Calculated properties

When a (11-20) surface slab of In<sub>2</sub>AgNi<sub>2</sub> (about 9 Å thick, with Pd for the outermost Ag) is calculated with DFT-HSE06, the WF is 4.38 eV.
We ran DFT-PBEsol on a (110) slab of Al<sub>3</sub>Cu<sub>2</sub>CoZrHf<sub>2</sub> in Amm2 (3.7 Å film) and found that its E<sub>surf</sub> is 2.29 J/m².
When a neutral Al-on-Ga antisite defect (site 2 of 3) in AlGa<sub>3</sub>InP<sub>5</sub> in P1 (40-atom cell, from the pure elements) is calculated with DFT-HSE06 (remark: doubtful: it includes the strain energy of another functional's geometry), the formation energy E<sub>f</sub> is -0.44 eV.
When a neutral native Al interstitial in Al<sub>2</sub>Sc<sub>6</sub>CO in Fm-3m (30-atom cell, from the pure elements) is calculated with DFT-r2SCAN, the formation energy E<sub>f</sub> is 3.71 eV.
When a (10-10) slab of AlZn<sub>2</sub>PdY<sub>4</sub> in R-3m (7.2 Å film) is calculated with DFT-PBEsol, the mean density of states in a window of roughly ±0.2 eV centred on E<sub>F</sub> is 0.914 states/eV per atom.
When a (11-20) slab of AgIrLa<sub>2</sub> in R-3m (6.3 Å film) is calculated with SG4, the mean density of states in a window of roughly ±0.2 eV centred on E<sub>F</sub> is 0.706 states/eV per atom.
When a neutral Pd-on-Au antisite defect in Ag<sub>5</sub>Au<sub>2</sub>Pd in Pbam (32-atom cell) is calculated with DFT-r2SCAN, the mean density of states in a window of roughly ±0.4 eV centred on E<sub>F</sub> is 0.270 states/eV per atom.
When Sc incorporated on the Cu sublattice in Al<sub>2</sub>CuO<sub>4</sub> in Fd-3m (1 in 4) is calculated with DFT-r2SCAN, the mean density of states in a window of roughly ±0.4 eV centred on E<sub>F</sub> is 0.232 states/eV per atom, the spin polarization P close to the Fermi level is -96.30 %, the total spin moment per cell is 2 μB and the max. atomic spin moment m<sub>s</sub> is 0.533 μB.
When Co incorporated on the Ge sublattice in chalcopyrite CdGeP<sub>2</sub> (1 in 8) is calculated with DFT-r2SCAN, the lattice constant a is 5.743 angstrom, the unit-cell edge length c is 10.73 angstrom, the ⟨d<sub>NN</sub>⟩ (dopant site, 4-fold coordination) is 2.175 angstrom and the relative change in volume per atom is -1.528 %.
When Ba incorporated on the Ti sublattice in C15 Co<sub>2</sub>Ti in Fd-3m (1 in 8) is calculated with optB86b-vdW, the mean density of states in a window of roughly ±0.4 eV centred on E<sub>F</sub> is 1.372 states/eV per atom.
We ran DFT-r2SCAN on the (110) surface of Ga2GeS in I-42d (4.0 Å film) and found that its E<sub>surf</sub> is 0.51 J/m².
We ran DFT-r2SCAN on a (110) surface slab of Ni<sub>2</sub>PtFe<sub>3</sub> (about 7 Å thick (on the ordered crystal's own axes), with Ru for the outermost Fe) and found that its mean density of states in a window of roughly ±0.2 eV centred on E<sub>F</sub> is 0.795 states/eV per atom, its spin polarization P close to the Fermi level is -49.18 % and its max. atomic spin moment m<sub>s</sub> is 3.174 μB.
When ScGa3Al3N7 in R3m is calculated with DFT-HSE06, the computed largest eigenvalue gap in the neighborhood of the Fermi level is 2.563 eV and the computed energy of the lowest unoccupied state relative to the highest occupied state is 2.563 eV.
We ran r²SCAN+SOC on a neutral C interstitial in Pt9Zn2Sn in P4/mmm (24-atom cell) and found that its mean density of states in a window of roughly ±0.4 eV centred on E<sub>F</sub> is 0.496 states/eV per atom.
When Cd incorporated on the In sublattice (4-fold site) in a sheet of In<sub>2</sub>ZnS<sub>4</sub> (1 in 8) is calculated with DFT-PBEsol (remark: doubtful), the WF is 5.61 eV.
When MoZnO<sub>4</sub> in C2/c is calculated with rVV10, the m<sub>h</sub>* (harmonic average over directions) is 1.420 m₀, the VRH shear modulus G is 33.92 GPa, the modulus of elasticity (Hill average) is 85.63 GPa and the Voigt-Reuss-Hill Poisson ratio ν<sub>VRH</sub> is 0.262.
When a sheet of NbCoTe2 in Cmce (2 layers) is calculated with DFT-r2SCAN, the WF is 4.55 eV.
When PtNb<sub>6</sub>B<sub>7</sub> in P1 (close pair) is calculated with DFT-HSE06, the mean density of states in a window of roughly ±0.4 eV centred on E<sub>F</sub> is 0.257 states/eV per atom.
We ran DFT-PBEsol on Hg incorporated on the Tl sublattice in TlCs<sub>2</sub>As in P2<sub>1</sub>/m (12.5% Hg) (remark: doubtful) and found that its total spin moment per cell is 0.330 μB and its max. atomic spin moment m<sub>s</sub> is 0.005 μB.
We ran rev-vdW-DF2 on a freestanding sheet of SnNbSe<sub>4</sub> in C2/m (2 layers) (remark: doubtful: the cells may differ in a second way, such as a distortion that only some of them made, so their differences needn't come from the stated change) and found that its energy of cleavage is 0.35 J/m².
When Ga substituting for B (site 1 of 3) in Nb2B3 in C2/c (1 in 30) is calculated with rev-vdW-DF2 (remark: doubtful: it includes the strain energy of another functional's geometry), the substitutional energy is 3.45 eV.
When a (010) slab of Cu<sub>5</sub>Sc<sub>6</sub>Mg in Cmmm (20.8 Å film) is calculated with DFT-HSE06, the WF is 3.54 eV.
We ran DFT (LDA) on N incorporated on the O sublattice (site 1 of 4) in Zn<sub>6</sub>CdO<sub>7</sub> in C2 (14.3% N) and found that its total spin moment per cell is 0.994 μB and its max. atomic spin moment m<sub>s</sub> is 0.369 μB.
We ran r²SCAN+SOC on As incorporated on the Ge sublattice (next to 1 C) in Ge<sub>5</sub>Si<sub>9</sub>C<sub>2</sub> in Pmm2 (1 in 20) (remark: doubtful: it includes the strain energy of another functional's geometry) and found that its substitutional energy is 0.58 eV.